the reaction H2O* + F* → HF* + OH* on Mo(321) / rev-vdW-DF2 / d(O–H) at the transition state for the bond being cleaved: 1.30 angstrom / H–F distance in the transition state, forming bond: 1.09 angstrom / imaginary frequency of the transition state (magnitude, rigid slab): 152 cm⁻¹ / net Bader charge of the adsorbate at the transition state: -0.70 e / zero-point energy contribution to the forward activation barrier: -0.06 eV
the reaction Hhfac* → hfac* + H* on Ru(0001), Hhfac: hexafluoroacetylacetone (enol), hfac: hexafluoroacetylacetonate / rev-vdW-DF2 / d(O–H) at the transition state for the bond being cleaved: 1.34 angstrom / imaginary frequency of the transition state (magnitude, rigid slab): 1292 cm⁻¹ / net Bader charge of the adsorbate at the transition state: -1.23 e / zero-point energy contribution to the forward activation barrier: -0.19 eV
H2O(ads) → OH(ads) + H(ads) on the Ir(111) surface / rev-vdW-DF2 / d(O–H) at the transition state for the bond being cleaved: 1.48 angstrom / imaginary frequency of the transition state (magnitude, rigid slab): 926 cm⁻¹ / net Bader charge of the adsorbate at the transition state: -0.19 e / zero-point energy contribution to the forward activation barrier: -0.18 eV